Computed values

In experiments on AgSbSe2 (Fm-3m), the band gap is 0.58 eV (298 K). Within DFT-HSE06, AgSbSe2 (Fd-3m) is found to have a computed energy gap of 0.56 eV.
Within DFT-HSE06, RbBiTi$_2$O$_6$ (R3m, #160) is found to have a computed energy gap of 4.09 eV.
Within DFT-HSE06, Al$_3$NbO$_6$ (R3m, #160) is found to have a computed energy gap of 2.46 eV.
LiBe$_2$BS$_4$ (I$\bar{4}$2m, #121) was studied in GW (G0W0 from r2SCAN), where its computed energy gap equals 4.50 eV.
LiH (P6$_3$/mmc, #194) was studied in r2SCAN+rVV10, where its computed energy gap equals 2.27 eV.
Within optB86b-vdW, CaSeO2 (P-1) is found to have a computed energy gap of 1.63 eV.
Within DFT-HSE06, ordered Hf$_{0.5}$Zr$_{0.5}$O$_2$ (P$\bar{4}$m2, #115) is found to have a computed energy gap of 5.96 eV.
Within DFT-r2SCAN, La(CN$_2$)F (P6$_3$/mmc, #194) is found to have a computed energy gap of 3.03 eV.